Ti replacing Hf in the Mo(110)/m-HfO2(010)/Mo(110) MIM stack, 2.6 Å from the electrode's outer plane at interface 1, at a site bonded to 1 Mo + 5 O, 9.4×10¹³ per cm²
functional: GGA-PBEsol
remark: one site in one model
Bader electron transfer from the defect to the electrode: -0.16
net atomic charge of Ti from Bader analysis: 1.90 e